Computed values

hydroxylated anatase TiO₂(001) surface (4.7 terminal OH/nm²), C atom (bonded to H and 2 C) of intact adsorbed acetylacetone (enol), coverage = 0.78/nm2; r2SCAN+rVV10 (remark: the real surface's full reconstruction is left out); d(C–H) 1.08 Å; d_min(C–C) 1.38 Å; longest C-C bond distance 1.41 Å; height relative to the topmost heavy atom of the surface before adsorption 2.1 Å
dried non-crystalline SiO₂ with strained, surface-exposed Si and free OH at an areal density of 1.4 nm⁻², C atom (bonded to 2 H and 2 C) of intact adsorbed (3-aminopropyl)triethoxysilane, coverage = 0.69/nm2; r2SCAN+rVV10 (remark: one small patch, and a learned potential made the glass; the surface is metastable, as it has a lower form); d(C–H) 1.09 Å; internuclear distance of the carbon-carbon bond 1.53 Å; height relative to the topmost heavy atom of the surface before adsorption 0.4 Å